DFT results

ferroelectric orthorhombic HfO2, O vacancy, at the O site with 4 Hf neighbors (average distance 2.18 Å), spin moment 1 μB in the +1 charge state and 0 μB in the 0 charge state, with the +1 charge state in a metastable structure; DD-r²SCAN + one-dimensional multiphonon theory with HSE06 coupling (remark: other routes probably dominate; depends on where the coupling is taken; such values missed their lab check badly, and real capture can be far faster); direct nonradiative multiphonon electron capture cross section at T = 300 K, initial charge state +1 1.1e-19 cm²
GaN, N-on-Ga antisite, total spin moment of 0 μB in the 0 charge state and 1 μB in the -1 charge state, with a metastable structure in the 0 charge state; r²SCAN + one-dimensional multiphonon theory with HSE06 coupling (remark: such values missed their lab check badly, and real capture can be far faster); direct nonradiative multiphonon electron capture cross section at T = 300 K, initial charge state 0 2.9e-15 cm²
4H-CSi, interstitial N, total spin moment of 1 μB in the 0 charge state and 0 μB in the -1 charge state, with a metastable structure in the -1 charge state; HISS + one-dimensional multiphonon theory with HSE06 coupling (remark: such values missed their lab check badly, and real capture can be far faster); direct nonradiative multiphonon electron capture cross section at T = 300 K, initial charge state 0 1.3e-14 cm²
bixbyite In2O3 in Ia-3, vacancy of O next to a vacancy of O, net spin 1 μB at charge +3 and 0 μB at charge +2, in a metastable form at charge +3; DD-r²SCAN + one-dimensional multiphonon theory with HSE06 coupling (remark: one charge is never the lowest (negative U); the pair isn't bound at some charges; from an extrapolated curve; such values missed their lab check badly, and real capture can be far faster); direct nonradiative multiphonon electron capture cross section at T = 300 K, initial charge state +3 4.6e-17 cm²
beta-N4Si3 in P6_3/m, #176, substitutional Ge impurity at the N site, at the N site with 3 Si neighbors (average distance 1.74 Å), spin moment 1 μB in the 0 charge state and 0 μB in the -1 charge state, with the 0 charge state in a metastable structure; r²SCAN + one-dimensional multiphonon theory with HSE06 coupling (remark: one charge is never the lowest (negative U); it has rearranged away from the named sites; one vibration describes it poorly; depends on where the coupling is taken; such values missed their lab check badly, and real capture can be far faster); direct nonradiative multiphonon electron capture cross section at T = 300 K, initial charge state 0 2.6e-23 cm²
CuAu-I ordered In0.5Ga0.5As, substitutional Ir impurity at the Ga site, net magnetization 0 μB (q = +2), 1 μB (q = +1); DD-r²SCAN + one-dimensional multiphonon theory with HSE06 coupling (remark: from an extrapolated curve; other routes probably dominate; such values missed their lab check badly, and real capture can be far faster); direct nonradiative multiphonon electron capture cross section at T = 300 K, initial charge state +2 4.4e-21 cm²
monoclinic O2Zr, interstitial F, total spin moment of 2 μB in the +1 charge state and 1 μB in the 0 charge state, with a metastable structure in the 0 charge state; HSE06 + one-dimensional multiphonon theory (remark: the same atoms are lower as another defect; the host also self-traps holes; from an extrapolated curve; near or past the s-wave limit, so it only shows fast capture; such values missed their lab check badly, and real capture can be far faster); σ_p (direct multiphonon, 300 K, q = 0) 5.2e-15 cm²; σ_p (direct multiphonon, 150 K, q = 0) 3.6e-15 cm²; σ_p (direct multiphonon, 450 K, q = 0) 6.5e-15 cm²; C_p (300 K, direct multiphonon capture, defect charge q = 0 before capture) 3.3e-08 cm³/s; activation energy of the hole capture cross section near 300 K for charge state 0 0.02 eV
GaInO4Zn in P2/m, #10, substitutional Li impurity at the Zn site, ordered cation arrangement, net magnetization 2 μB (q = +1), 1 μB (q = 0); HISS + one-dimensional multiphonon theory with HSE06 coupling (remark: from an extrapolated curve; such values missed their lab check badly, and real capture can be far faster); σ_p (direct multiphonon, 300 K, q = 0) 2.3e-15 cm²
C in Fd-3m, #227, Ge–vacancy pair, net magnetization 1 μB (q = +1), 2 μB (q = 0); DD-r²SCAN + one-dimensional multiphonon theory with HSE06 coupling (remark: from an extrapolated curve; other routes probably dominate; such values missed their lab check badly, and real capture can be far faster); σ_p (direct multiphonon, 300 K, q = 0) 2.1e-16 cm²
Si, interstitial N, total spin moment of 1 μB in the 0 charge state and 0 μB in the -1 charge state, with a metastable structure in the 0 charge state; r²SCAN + one-dimensional multiphonon theory with HSE06 coupling (remark: from an extrapolated curve; other routes probably dominate; such values missed their lab check badly, and real capture can be far faster); σ_p (direct multiphonon, 300 K, q = -1) 4.9e-14 cm²
cubic O3Y2 in Ia-3, #206, O vacancy, net magnetization 0 μB (q = +2), 1 μB (q = +1); HSE06 + one-dimensional multiphonon theory (remark: other routes probably dominate; such values missed their lab check badly, and real capture can be far faster); direct nonradiative multiphonon electron capture cross section at T = 300 K, initial charge state +2 1.1e-18 cm²; direct nonradiative multiphonon electron capture cross section at T = 150 K, initial charge state +2 1.3e-19 cm²; direct nonradiative multiphonon electron capture cross section at T = 450 K, initial charge state +2 9.5e-18 cm²; electron capture coefficient C_n at 300 K by direct multiphonon capture, initial charge state +2 1.7e-11 cm³/s; E_a of the electron capture cross section around 300 K, defect initially in charge state +2 0.12 eV
AlN, substitutional C impurity at the N site, net magnetization 0 μB (q = +3), 1 μB (q = +2); HISS + one-dimensional multiphonon theory with HSE06 coupling (remark: one charge is never the lowest (negative U); a lower electronic state was found; the spin is unsure; the repulsion is overstated; such values missed their lab check badly, and real capture can be far faster); σ_p (direct multiphonon, 300 K, q = +2) 6.3e-24 cm²